DFT results

formula  space group  case  theory  remark  result
Heusler Co2MnGa  Fm-3m  Zn substituting for Mn, 1 in 8  WC  doubtful  total spin magnetic moment of the cell 29.33 μ_B
Sc3RhNi2SiGe2  Amm2, orthorhombic  -  PET-OMat-S (machine-learned potential)  -  speed of sound (shear waves, polycrystal) 3.271 km s⁻¹; Debye temperature (elastic) 433.6 K
Yb4Bi3  I-43d, cubic  neutral Xe at an interstitial site, 28-atom cell  HISS  -  DOS within ~0.4 eV of E_F 0.429 states/eV per atom
AcRhH6  R-3m, rhombohedral  substitutional Co impurity at the Rh site, 1 in 4  SevenNet-l3i5+D3(BJ) (machine-learned potential)  -  substitution energy E_sub 0.46 eV
Cs2CaI4(100)  I4/mmm, tetragonal  15.1 Å film  DFT (PBEsol)  -  E_vac − E_CBM 1.83 eV
MnNi2Al3  -  (110) film, about 8 Å thick, with Ga for the outermost Al  HSE06 hybrid DFT  -  net magnetic moment μ 0.54 Bohr magnetons per atom
Mg2Sc2Pd  I4/mmm, tetragonal  -  revTPSS  doubtful: the average over energy may be far from the value at the Fermi level itself, and can even change the other way  DOS within ~0.4 eV of E_F 0.794 states/eV per atom
LaFeCoAsN  Cmc21, orthorhombic  -  MACE-MPA-0 (machine-learned potential)  -  K_0 112 GPa